Crystal	Space group	System	Functional	Result	experimental value
MgRbAs	P4/nmm, No. 129	-	DFT (PBE)	ρ 3.46 g/cm^3; cohesive energy per atom 2.41 eV atom⁻¹	-
RhFe7N2	Fm-3m, No. 225	-	r2SCAN meta-GGA	ρ 7.82 g/cm^3; decomposition energy ΔEd (compound minus competing phases) 32 meV atom⁻¹; cohesive energy per atom 4.86 eV atom⁻¹; electronic DOS g(EF) 0.56 per eV per atom	-
TaAgTl2S4	Cm, No. 8	-	r2SCAN+rVV10	ρ 6.49 g/cm^3; decomposition energy ΔEd (compound minus competing phases) 16 meV atom⁻¹; cohesive energy per atom 4.27 eV atom⁻¹	-
Mn2MgLi3N3	Imm2, No. 44	-	r2SCAN+rVV10	ρ 3.55 g/cm^3; decomposition energy ΔEd (compound minus competing phases) 85 meV atom⁻¹; cohesive energy per atom 3.72 eV atom⁻¹	-
FeMn5Ge2	P-4m2, No. 115	-	r2SCAN+rVV10	ρ 7.69 g/cm^3; decomposition energy ΔEd (compound minus competing phases) 13 meV atom⁻¹; cohesive energy per atom 3.95 eV atom⁻¹; electronic DOS g(EF) 0.60 per eV per atom	-
V2BaSb2	I4/mmm, No. 139	non-spin-polarized	r2SCAN+rVV10	ρ 6.48 g/cm^3; cohesive energy per atom 3.98 eV atom⁻¹; electronic DOS g(EF) 0.82 per eV per atom	-
Ga4Mo	Im-3m, No. 229	-	r2SCAN meta-GGA	ρ 6.26 g/cm^3; cohesive energy per atom 3.57 eV atom⁻¹; electronic DOS g(EF) 0.04 per eV per atom	-
BeF2	P41212	-	r2SCAN+rVV10	ρ 2.41 g/cm^3; decomposition energy ΔEd (compound minus competing phases) 9 meV atom⁻¹; cohesive energy per atom 5.40 eV atom⁻¹	BeF2 (amorphous): density = 1.986 g/cm³ (298 K); BeF2 (phase not stated): cohesive energy = 5.13 eV per atom (heats of formation)
NbOI2	C2, No. 5	-	r2SCAN+rVV10	ρ 5.55 g/cm^3; decomposition energy ΔEd (compound minus competing phases) -34 meV atom⁻¹; cohesive energy per atom 4.60 eV atom⁻¹	-
HgKSb	P63/mmc, No. 194	-	r2SCAN+rVV10	ρ 5.99 g/cm^3; decomposition energy ΔEd (compound minus competing phases) -53 meV atom⁻¹; cohesive energy per atom 1.93 eV atom⁻¹; electronic DOS g(EF) 0.03 per eV per atom	-
Cu4Lu3Ge4	Immm, No. 71	-	r2SCAN meta-GGA	ρ 9.69 g/cm^3; decomposition energy ΔEd (compound minus competing phases) -40 meV atom⁻¹; cohesive energy per atom 4.64 eV atom⁻¹; electronic DOS g(EF) 0.18 per eV per atom	-
BeB2C2	Pnma, No. 62	-	r2SCAN meta-GGA	ρ 2.36 g/cm^3; decomposition energy ΔEd (compound minus competing phases) 60 meV atom⁻¹; cohesive energy per atom 6.37 eV atom⁻¹; electronic DOS g(EF) 0.01 per eV per atom	-
Mn4Li3O8	P2, No. 3	-	r2SCAN+U	ρ 4.34 g/cm^3; electronic DOS g(EF) 0.094 per eV per atom	-
PaInBa2O6	Fm-3m, No. 225	-	r2SCAN meta-GGA	ρ 7.39 g/cm^3; decomposition energy ΔEd (compound minus competing phases) -54 meV atom⁻¹; cohesive energy per atom 6.13 eV atom⁻¹	-
Ta2ZrCo3Te4	P3m1, No. 156	-	r2SCAN+rVV10	ρ 8.16 g/cm^3; decomposition energy ΔEd (compound minus competing phases) 51 meV atom⁻¹; cohesive energy per atom 5.23 eV atom⁻¹	-
Rb4O6	Fdd2, No. 43	-	r2SCAN meta-GGA	ρ 3.64 g/cm^3; decomposition energy ΔEd (compound minus competing phases) -4 meV atom⁻¹; cohesive energy per atom 3.02 eV atom⁻¹; electronic DOS g(EF) 0.44 per eV per atom	Rb4O6 (D7_3, I-43d): density = 3.53 g/cm³
Bi4As4Te3	R-3m, No. 166	-	r2SCAN+rVV10	ρ 7.78 g/cm^3; decomposition energy ΔEd (compound minus competing phases) 81 meV atom⁻¹; cohesive energy per atom 2.78 eV atom⁻¹; electronic DOS g(EF) 0.13 per eV per atom	-
CsFeS2	Immm	-	r2SCAN+rVV10	ρ 3.71 g/cm^3; decomposition energy ΔEd (compound minus competing phases) -68 meV atom⁻¹; cohesive energy per atom 4.06 eV atom⁻¹	density = 3.64 g/cm³ (X-ray density, X-ray diffraction)
Na2CsI3	Immm, No. 71	-	r2SCAN+rVV10	ρ 3.73 g/cm^3; decomposition energy ΔEd (compound minus competing phases) 37 meV atom⁻¹; cohesive energy per atom 2.78 eV atom⁻¹	-
Zn3Hg	R-3m, No. 166	-	r2SCAN+rVV10	ρ 9.87 g/cm^3; cohesive energy per atom 1.32 eV atom⁻¹; electronic DOS g(EF) 0.279 per eV per atom	-
TaInS2	P-6m2, No. 187	-	r2SCAN+rVV10	ρ 7.28 g/cm^3; decomposition energy ΔEd (compound minus competing phases) -41 meV atom⁻¹; electronic DOS g(EF) 0.33 per eV per atom	-
monoclinic NO2	-	-	r2SCAN+D4	ρ 2.00 g/cm^3; decomposition energy ΔEd (compound minus competing phases) -65 meV atom⁻¹	NO2 (solid, Im-3): density = 1.979 g/cm³ (78 K)
CsAuS3	P21/m	-	DFT (PBEsol)	ρ 4.98 g/cm^3	-
MnLi5N4	P-4m2, No. 115	-	r2SCAN meta-GGA	ρ 2.47 g/cm^3; decomposition energy ΔEd (compound minus competing phases) 54 meV atom⁻¹; cohesive energy per atom 3.58 eV atom⁻¹	-